Calculated properties

We ran TASK on an O vacancy with 2 N in place of 2 O beside it near the interface of orthorhombic HfO2(100) on amorphous SiO2 (orthorhombic HfO$_{2}$ side, distance to interface 1 = 0.7 Å) (remark: one site in one model; a metastable level in HSE06; involves a charge at which two N have bonded as N2 or its anion; the defect moves or rebonds away from this site; includes a wider rearrangement of the stack; the same calculation in HSE06 missed its lab check) and found that its ε(+5/+4) above the valence band of orthorhombic-phase HfO$_{2}$ is 0.95 eV, its ε(+3/+2) above the valence band of orthorhombic-phase HfO$_{2}$ is 2.96 eV and its ε(+2/+1) above the valence band of orthorhombic-phase HfO$_{2}$ is 4.53 eV. When Mo_5 on clean Si(100)-p(2×2) with buckled dimers (lowest-energy isomer identified, without surface reaction) is calculated with r²SCAN+rVV10 (remark: this method missed its lab check; an atom lies within the surface; the intact adatom is only metastable; rests on an intact structure that is metastable against reacting with the surface), the E$_{b}$/n relative to isolated adatoms (positive = attractive) is 0.58 eV and the energy to remove one atom from the cluster as an isolated adatom is 0.34 eV. When gaseous CO2 (name: carbon dioxide) is calculated with binary-encounter-Bethe (BEB) theory on G0W0 levels//ωB97X-D3(BJ) (remark: not checked against measurements), the total electron-impact ionization cross section at 15 eV is 0.0844 Å², the total electron-impact ionization cross section at 20 eV is 0.609 Å², the total electron-impact ionization cross section at 30 eV is 1.94 Å², the total electron-impact ionization cross section at 50 eV is 3.35 Å², the total electron-impact ionization cross section at 70 eV is 3.91 Å² and the total electron-impact ionization cross section at 100 eV is 4.11 Å². When the etch step (*N)2(*NH)SiF + HF(g) + HF(g) → (*N)2SiF2 + *NH2 + HF(g) (HF breaking the Si-N back bond (to *NH), with a second HF as the proton's relay) on amorphous Si3N4 with 4.3 NH2 and 4.3 NH per nm² (at the Si that starts bonded to F at 1.61, N at 1.70, N at 1.78 and N at 1.82 Å, whose 1.70 Å bond breaks, 1.16 nm² cell) is calculated with HSE06-D3(BJ)//r²SCAN+rVV10 (remark: r2SCAN+rVV10 missed its lab check on barriers; a higher saddle may lie on the way; its edge-sharing tetrahedra may be unusually reactive; one patch of a glass that a learned potential made; one site of one small amorphous model; the path runs on past a lower adduct; the saddle covers only a later part of the step; the surface is metastable, as it has a lower form), the transition-state energy relative to the separated reactants is 0.78 eV.